DFT results

- monoclinic Ga2O3, complex of S on the O site and Be on the Ga site, charge 0, spin 1/2, on the Ga site with 4 O at a mean 1.84 Å and the O site with 3 Ga at a mean 1.91 Å, about Cs symmetry, nucleus: Ga with 4 O at 1.83 to 1.87 Å, 3.25 Å from the atom with the most spin, mean of 2 alike: PBEsol on HSE06 geometries (remark: this charge is never the stable one; the isotropic part lacks core polarization) isotropic ⁶⁹Ga hyperfine coupling a -11.0 MHz, axial ⁶⁹Ga hyperfine coupling b (A∥ = a + 2b) 0.30 MHz
- amorphous InZnO_x (In/Zn = 1/3), In atom (bonded to 4 O; 2.81 Å from the defect) at interstitial H (charge +1; as a hydroxyl; nearest metals Zn at 2.3 Å, Zn at 2.4 Å, In at 2.6 Å, In at 2.8 Å and In at 2.9 Å): r²SCAN (remark: not checked against measurements; a learned potential made the glass; without the cell's charged background, about 0.2 eV higher per unit of positive charge; with the core hole its sign may differ) initial-state In 1s binding-energy shift (relative to its element's mean in the defect-free film) 0.48 eV, initial-state In 1s binding-energy shift (relative to the same atom without the defect) 0.23 eV
- initially bare TiO2-terminated tetragonal SrTiO3(001) surface with 2 Br in place of each of 2.5 O per nm², reaction O(surface) + Br2(g) → 2 Br(surface) + 1/2 O2(g), simulation cell with a 1.21 nm² cross-section parallel to the surface: rev-vdW-DF2//r2SCAN+rVV10 (remark: not checked against measurements; a rebuilt layer, which a real surface needn't reach) mean reaction energy (from zero up to this coverage) -0.26 eV
- rutile TiO2, vanadium on the Ti site, total magnetization (μB): 0 for q = +1, 1 for q = 0: r²SCAN (remark: depends on the cell's size; the host also self-traps holes; such energies were too low in their lab check) vertical emission energy if radiative (hole capture at charge 0) 0.42 eV
- amorphous InZnO_x (In/Zn = 1/1), O atom (bonded to 1 In and 3 Zn; 3.05 Å from the defect) at interstitial H (charge -1; as H on metal; nearest metals Zn at 1.6 Å, In at 2.0 Å, In at 2.7 Å, Zn at 2.7 Å and Zn at 2.8 Å): LAK on r2SCAN geometries (remark: such values missed their lab check; a learned potential made the glass; usually not the lowest form at this charge; includes a lasting rearrangement of the glass) quadrupole coupling C_Q of ¹⁷O -1.65 MHz
- initially bare hexagonal La2O3(0001), after replacing 5.8 O per nm² by 2 Cl each, removal of one surface atom as LaCl3(g), 1.20 nm² cell: rev-vdW-DF2//r2SCAN+rVV10 (remark: not checked against measurements; a rebuilt layer, which a real surface needn't reach; an upper bound) removal energy (at the easiest site found, with any ligands taken from the surface) 5.83 eV
- aqueous cleavage of the Si-O bond of Si(OH)2-O in the ring Si(OH)2O(SiH2O)3 (a cluster model of SiO2) by two HF, 3 extra explicit H2O, [preassociated etchant] = 1 M, associative mechanism: PBE0-D3(BJ)/SMD//B3LYP-D4 (remark: this method missed its lab check) Gibbs energy barrier at 25 °C (largest rise from the reactants or any minimum reached first) 59.9 kJ/mol, log10 of the Eyring rate per bond in s⁻¹ (25 °C, 1 mol/L of preassociated etchant) 2.3
- amorphous GaZnO_x (Ga/Zn = 1/1), O atom (bonded to 2 Ga and 1 Zn; 3.22 Å from the defect) at an O vacancy (charge 0; the missing O was bonded to 2 Ga and 2 Zn; nearest metals Ga at 1.2 Å, Ga at 1.6 Å, Zn at 2.4 Å, Zn at 2.4 Å and Zn at 3.4 Å): HSE06 on r2SCAN geometries (remark: such values missed their lab check; a learned potential made the glass) quadrupole coupling C_Q of ¹⁷O 5.73 MHz
- RhCp(CO)2 adsorbed on Rh(211) precovered with 7.9 O per nm², 1.78 nm² of surface per periodic cell: RPBE//rev-vdW-DF2 (remark: the same calculation in rev-vdW-DF2 missed its lab check on clean surfaces; the layer rearranges into a higher form than its reference, and a lower one may exist; an adsorbate's ring lies on the surface, and has nearly left its metal) adsorption energy (negative if bound) 0.44 eV
- the aqueous cleavage of the Ge-O bond of Ge(OH)3-OH by OH⁻, 3 further explicit waters, etchant at 1 mol/L, associative path: r2SCAN-D4/SMD//B3LYP-D4 (remark: this method missed its lab check; the change with temperature is unreliable) log10 of the Eyring rate per bond in s⁻¹ (80 °C, 1 mol/L of etchant) 7.2
- θ-Al2O3 in C2/m, Si on Al's site next to Si on Al's site, charge 0, Cs symmetry, atom: one of the defect's two Si, with 4 O and 1 Si as neighbours: r²SCAN on-site force constant (stiffest axis, with all other atoms held) 32.0 eV/Å², on-site force constant (middle axis, with all other atoms held) 28.5 eV/Å², on-site force constant (softest axis, with all other atoms held) 20.6 eV/Å²
- hydroxyl-covered wurtzite-type ZnO(0001) bearing 5.6 bridge-bonded OH groups per square nanometer, Zn atom (in C2H5OZn; bonded to O, and to 2 O of the surface) of the adsorbed product of the step O-ZnEt* + N2O → O-Zn(OEt)* + N2 (earlier: ZnEt2 binds at O-H and loses Et as C2H6), coverage 0.92 × 10¹⁴ cm⁻²: r2SCAN ΔSCF on r2SCAN+rVV10 geometries (remark: its lab check passed, but had no case like this; the slab has an unscreened polarization field; the slab's own field lowers the top's lines by roughly 0.2 eV against the substrate's; the product may have lower forms) core-level Zn 2p3/2 binding-energy shift (relative to the substrate's own line) 0.70 eV, initial-state part of the Zn 2p3/2 shift (relative to the substrate's own line) 0.66 eV
- N1 Nb1 in P-6m2, #187, vacancy-mediated migration of Be, at a Nb lattice site with a paired Nb vacancy, rich limits bounded by the pure elements or by spontaneously forming vacancies, no competing compounds included: RPBE on r2SCAN geometries (remark: the same calculation in r2SCAN missed its lab check; diffusion in real samples may be far faster) activation energy of diffusion with equilibrium vacancies (Nb-rich) 4.39 eV, activation energy of diffusion with equilibrium vacancies (N-rich) 2.48 eV
- Ga1 In1 O4 Zn1 in P2/m, #10, complex of a Zn vacancy and a Ga-on-Zn antisite defect, cation-ordered structure, total magnetic moment 1 μB for q = +2 and 0 μB for q = +1: HISS (remark: one charge is never the lowest (negative U); such values missed their lab check) vertical emission energy if radiative (electron capture at charge +2) 0.76 eV, vertical photoionization energy (electron release from charge +1) 4.04 eV, vertical photoionization energy (hole release from charge +2) 3.29 eV
- Al1 N1, complex of Si on the Al site and Ga on the Al site, charge -1, Cs symmetry, local vibrational mode: the only one, mainly a stretch of N-Si: RPBE at r2SCAN's lattice harmonic wavenumber (72-site cell, one k-point) 963 cm-1
- Ge, Co in an interstitial position, charge state +1, 2 unpaired electrons, free-carrier scattering neglected, defect concentration 1 × 10²⁰ cm⁻³: HSE06 (partly with r2SCAN force constants) + T-matrix and Boltzmann transport (remark: the same calculation in r2SCAN missed its lab check on dopants that give free carriers; leaves out scattering by the defect's spin or reorientation) lattice thermal conductivity at 200 K 79.5 W/(m K), lattice thermal conductivity at 400 K 40.7 W/(m K), lattice thermal conductivity at 600 K 27.3 W/(m K)